Simulation summary

| crystal | space group | functional | result |
|---|---|---|---|
| Tl2CeCu2Se4 | C2/m | r²SCAN+rVV10 | energy separation ΔE to the next valence band 0.24 eV |
| monoclinic Ag2CuF6Ni | P2_1/c | HSE06 | computed band-gap energy 3.75 eV |
| orthorhombic Ba4BiOSb | Cmcm | HSE06 | computed band-gap energy 1.10 eV |
| orthorhombic Al4BaSr2 | Immm | r²SCAN | volume per atom 33.0 Å³/atom |
| monoclinic sodium hexafluorocobaltate(III) (Na3CoF6) | P2_1/c | r²SCAN+U | effective hole mass along a direction tilted 8° from the c axis 21 m_0; effective hole mass parallel to b 41 m_0 |
| monoclinic GeNi4Si3 | Pm | r²SCAN | unscreened Drude plasma frequency ħω_p 5.37 eV; lowest principal unscreened plasma frequency 4.86 eV; lowest plasmon energy ħω_pl 20.56 eV; solar absorptance of an opaque sample 46 %; luminous transmittance of a 10 nm thick film 21 %; bandwidth of hyperbolic dispersion 0.00 eV |
| SrAc2H4S2 | I4/mmm | r²SCAN | electron effective mass mn* (density of states) 1.6 m_0; effective DOS Nc (T = 300 K) 5.2e+19 cm^-3; energy separation between the two lowest conduction bands 2.13 eV; effective hole mass 0.54 m_0; hole DOS effective mass 0.76 m_0; 300 K effective density of valence-band states NV 1.7e+19 cm^-3 |
| hexagonal Bi3OTe3 | P6_3/m | r²SCAN+rVV10 | formation energy from the elements -0.39 eV per atom |
| Rb3BaPu2O9 | Cm | r²SCAN | electron band mass 8.80 m_0 |
| tetragonal LiMgSn2Sr | I-4m2 | r²SCAN | Sr 4d PDOS at EF (states/eV/Sr atom) 0.20; Sn 5s PDOS at EF (states/eV/Sn atom) 0.016; Sn 5p PDOS at EF (states/eV/Sn atom) 0.42 |
| Tl2HfBr4Cl2 | C2/m | r²SCAN+rVV10 | thallium 6s occupation number per atom 2.0; thallium 6s band centre (filled states only, valence band top at zero) -3.09 eV; thallium 6p occupation number per atom 0.7; hafnium 5d occupation number per atom 2.5; bromine 4p occupation number per atom 5.3; bromine 4p band centre (filled states only, valence band top at zero) -1.39 eV |
| rhombohedral CaCuGaPd | R3m | r²SCAN | worst-axis ρ0λ 23.7 ×10⁻¹⁶ Ω m² |